At the r²SCAN level, Sb2Si2O7 (Fdd2, orthorhombic) shows an E_form of -2.2 eV atom⁻¹.
At the r2SCAN+rVV10 level, MgSb2O4 (P42/mbc, tetragonal) shows a bulk modulus B_0 of 61 GPa.